rhombohedral B2O6SiSr [R-3] by DFT-PBEsol => static dielectric constant 9.0
orthorhombic O3Sr [Aea2], shear strain of +4.5% between the [100] and [010] directions by DFT-PBEsol => static dielectric constant 10.2
monoclinic Au2Ga2S3Se [Cm] by r²SCAN+D3(BJ) => static dielectric constant 9.3
monoclinic CCa2Cl2N2 [C2/m] by N12 => static dielectric constant 8.5
trigonal F6LiRbZr [P312], using the CsLiZrF6 cell parameters by DFT-PBEsol => static dielectric constant 7.8
tetragonal Na2O2Zn [I4/mmm] by DFT-PBEsol => static dielectric constant 6.5
tetragonal BKO4Ti [I-4] by DFT-PBEsol => static dielectric constant 10.1
tetragonal GeN4SiZn2 [I-4] by GAM => static dielectric constant 10.5